Computed values

When trigonal ReTa2 (space group P-3m1) is calculated with r2SCAN meta-GGA, the root-mean-square Fermi velocity is 7.44 10⁵ m/s.

When trigonal SnSiP (space group P-3m1) is calculated with r2SCAN meta-GGA, the root-mean-square Fermi velocity is 10.07 10⁵ m/s and the difference between the highest and the lowest plasma frequency in r2SCAN is 3.59 eV.

We ran r2SCAN meta-GGA on orthorhombic Mn3MoW2B4 (space group Amm2) and found that its root-mean-square Fermi velocity is 2.55 10⁵ m/s.

When orthorhombic Nb7Ti2S (space group Amm2) is calculated with r2SCAN meta-GGA, the root-mean-square Fermi velocity is 3.73 10⁵ m/s and the ratio of the highest to the lowest plasma frequency is 2.64.

We ran r2SCAN meta-GGA on cubic Sn3Sc4 (space group I-43d) and found that its root-mean-square Fermi velocity is 1.74 10⁵ m/s.

When hexagonal PtPaP (space group P63/mmc) is calculated with r2SCAN meta-GGA, the root-mean-square Fermi velocity is 1.97 10⁵ m/s.

We ran r2SCAN meta-GGA on rhombohedral Ir2Y3 (space group R-3) and found that its root-mean-square Fermi velocity is 2.67 10⁵ m/s.

We ran r2SCAN meta-GGA on Nb2CAs MAX phase and found that its root-mean-square Fermi velocity is 6.71 10⁵ m/s.

We ran r2SCAN meta-GGA on tetragonal Pd9Y3B2 (space group P4/mmm) and found that its root-mean-square Fermi velocity is 3.12 10⁵ m/s and its ratio of the middle to the lowest plasma frequency is 1.6.

When hexagonal Ga3Y5 (space group P63/mcm) is calculated with r2SCAN meta-GGA, the root-mean-square Fermi velocity is 1.77 10⁵ m/s.

When orthorhombic Ga2NiMg (space group Cmcm) is calculated with r2SCAN meta-GGA, the root-mean-square Fermi velocity is 7.82 10⁵ m/s and the ratio of the middle to the lowest plasma frequency is 1.4.

We ran r2SCAN meta-GGA on cubic CuPd2Mn (space group Fm-3m) and found that its root-mean-square Fermi velocity is 9.04 10⁵ m/s and its excess of the majority spin's squared plasma frequency over the minority's is 9.8 eV².

We ran r2SCAN meta-GGA on tetragonal AlPtMn2 (space group I4/mmm) and found that its root-mean-square Fermi velocity is 4.98 10⁵ m/s.

We ran r2SCAN meta-GGA on orthorhombic NiW2B2 (space group Immm) and found that its root-mean-square Fermi velocity is 3.89 10⁵ m/s.

When LiMnSe2 (space group P3m1) is calculated with r2SCAN meta-GGA, the root-mean-square Fermi velocity is 3.42 10⁵ m/s and the excess of the majority spin's squared plasma frequency over the minority's is 6.1 eV².

When tetragonal Bi4Pd4BaK (space group P4mm) is calculated with r2SCAN meta-GGA, the root-mean-square Fermi velocity is 5.15 10⁵ m/s and the ratio of the middle to the lowest plasma frequency is 2.2.